formula	space group	system	theory	remark	result
PdRhLa (001) surface	Imma	terminated by a half layer of Rh, with La beneath	DFT-r2SCAN	-	isotropic part of the surface stress tensor (positive for tension) 2.1 N/m
wurtzite-derived MgGeN2	-	Ge-on-N antisite (GeN), on the 4a site, fractional coordinates 0.1, 0.14, 0.41	r2SCAN with HSE06 band edges	further charges may be stable	ε(2+/+) − E_v 1.03 eV; E_c − ε(2+/+) 3.11 eV; ε(+/0) − E_v 1.53 eV; E_c − ε(+/0) 2.61 eV; ε(0/-) − E_v 2.84 eV; E_c − ε(0/-) 1.30 eV
GeSi2As3	C2/m	As-site Sn (SnAs), Wyck. 4i, x/a = 0.34, y/b = 0, z/c = 0.95	r2SCAN+rVV10 with HSE06 band edges	-	ε(0/-) − E_v 0.06 eV; E_c − ε(0/-) 1.19 eV
InAlVF6	P312	(0001) surface, ending in half a plane of In over 3 F	r2SCAN+U	-	surface energy σ 0.11 J/m²
AlInCu2S4	I-42m	Al-on-In antisite (AlIn), Δμ at the growth limit of lowest defect ΔH_f	r2SCAN with HSE06 band edges	-	defect formation energy at mid-gap 0.15 eV
A15 GaNb3	-	neutral Nb-site vacancy (VNb), Nb-rich conditions	DFT-r2SCAN	-	E_form 1.76 eV
Bi2Te2Se0.6S0.4	R-3m	random substitutional alloy	DFT-HSE06	-	calculated VBM–CBM gap 0.72 eV
VGaO4	Cmcm	Ga-on-vanadium antisite (Ga_V)	r2SCAN with HSE06 band edges	-	emission linewidth at 300 K for hole capture by the -2 charge state 0.50 eV
BiSiTe3	R-3	Si-site vacancy (VSi)	r2SCAN+rVV10 with HSE06 band edges	further charges may be stable	zero-phonon energy for hole capture at a centre of charge -3 1.05 eV; E_rel (h⁺ capture at q = -3) 0.18 eV; average phonon energy ⟨ħω⟩ for hole trapping at a defect of charge -3 13 meV; lower bound on the Huang–Rhys factor S for hole capture in charge state -3 13.8; ΔE_b (classical, nonradiative hole capture, q = -3) 1.07 eV; vertical emission energy for radiative hole capture by the -3 state 0.87 eV
MoHfP (11-20) surface	P-62m	Mo-terminated, with 2 Hf beneath and, on the other side, terminated by 2 Mo, with 3 P beneath	DFT-r2SCAN	-	surface energy averaged over both terminations 2.62 J/m²; isotropic part of the mean tensile surface stress 1.9 N/m
AgTmSe2	P2_12_12_1	Tm-site Zr (ZrTm)	DD-RSH-CAM	4f levels left out	ε(+/0) − E_v 1.51 eV; E_c − ε(+/0) 0.78 eV; ε(0/-) − E_v 2.19 eV; E_c − ε(0/-) 0.10 eV
PdSiS3 (001) surface	C2/m	S-terminated, with Si beneath, from the bulk band edges	r2SCAN+rVV10	-	valence band maximum below the vacuum level 6.18 eV
WSeS	P-3m1	Se vacancy	r2SCAN+rVV10 with HSE06 band edges	-	ε(0/-) − E_v 1.05 eV; E_c − ε(0/-) 0.34 eV
Ba8As4Br3Cl	R-3m	single As ↔ Ba site swap, charge: 0	r2SCAN+rVV10	ends as another defect, in which an exchanged atom lies far from the site that it was given	close anti-site pair energy 8.08 eV
HfS2	R-3m	Hf-site vacancy (VHf)	r2SCAN+rVV10 with HSE06 band edges	further charges may be stable	ε(2+/0) − E_v 0.45 eV; E_c − ε(2+/0) 1.33 eV; ε(2-/4-) − E_v 1.36 eV; E_c − ε(2-/4-) 0.41 eV
EuCl2 (100) surface	Pnma	Cl-terminated, with Cl beneath	r2SCAN+rVV10	-	outward relaxation of surface Cl atoms relative to the slab center -0.22 Å
Mg2OSe	Pmmn	native Se interstitial (Se_i), Δμ at the growth limit of lowest defect ΔH_f	r2SCAN with HSE06 band edges	-	defect formation energy of the +2 charge state for E_F at the valence band edge 2.65 eV; defect formation energy of the +1 charge state for E_F at the valence band edge 2.93 eV; defect formation energy of the 0 charge state for E_F at the valence band edge 3.32 eV; defect formation energy of the -1 charge state for E_F at the valence band edge 6.37 eV; defect formation energy of the -2 charge state for E_F at the valence band edge 8.94 eV
ZnMg2Te3	Cc	Zn-site Ho (HoZn)	DFT-HSE06	4f levels left out	ε(+/-) − E_v 2.41 eV; E_c − ε(+/-) 0.52 eV
La5BaTe8 (100) surface	I-4	Te-terminated, with La beneath	r2SCAN+rVV10	-	E_vac − E_F 3.11 eV
Mn2B3 (010) surface	Cmcm	Mn-terminated, with B beneath	DFT-r2SCAN	-	surface energy σ 1.85 J/m²
NiIr2Si (110) surface	I4/mcm	terminated by 2 Ni, with Ir beneath	DFT-r2SCAN	-	E_vac − E_F 4.62 eV
Sr5Ge2P6 (010) surface	Pbam	Sr-terminated, with P beneath	r2SCAN+rVV10	-	isotropic part of the surface stress tensor (positive for tension) -0.2 N/m
cubic perovskite CaCsF3	-	F-site S (SF), Δμ at the growth limit of lowest defect ΔH_f	r2SCAN with HSE06 band edges	further charges may be stable	defect formation energy at mid-gap 2.66 eV
chalcopyrite CuBSe2	-	B-site Be (BeB), Δμ at the growth limit of lowest defect ΔH_f	r2SCAN with HSE06 band edges	-	defect formation energy at mid-gap -0.69 eV
Mn2Sc2GeSiC (001) surface	Cm	Si-terminated, with Sc beneath	DFT-r2SCAN	-	E_vac − E_F 4.42 eV
breithauptite (NiSb)	P63/mmc	(0001) surface, ending in half a plane of Sb over Ni	DFT-r2SCAN	-	outward relaxation of surface Sb atoms relative to the slab center -0.03 Å
Cu3AsS4	I-42m	N on S's site, in the growth that favours it most	r2SCAN with HSE06 band edges	further charges may be stable	defect formation energy at mid-gap 3.10 eV
CuYBaS3 (130) surface	Cmcm	Cu-terminated, with Ba beneath	DFT-r2SCAN	-	isotropic part of the surface stress tensor (positive for tension) 0.8 N/m
GaRhLa2 (10-1) surface	P2_1/m	terminated by 2 La, with Rh beneath	DFT-r2SCAN	-	isotropic part of the surface stress tensor (positive for tension) 1.3 N/m
GaP	-	vacancy–S defect pair (VGa–SP)	DFT-HSE06	another spin is within 0.1 eV	defect magnetic moment μ in the q = 0 state 2 μ_B
AlPt2Ca2 (001) surface	C2/c	terminated by a half layer of Al, with Ca beneath	DFT-r2SCAN	-	outward relaxation of surface Al atoms relative to the slab center -0.19 Å
Ru4MnTa3 (011) surface	Pmmm	MnRu-terminated, with TaRu beneath and, on the other side, TaRu-terminated, with TaRu and TaRu beneath	DFT-r2SCAN	-	surface energy averaged over both terminations 2.72 J/m²; isotropic part of the mean tensile surface stress 2.4 N/m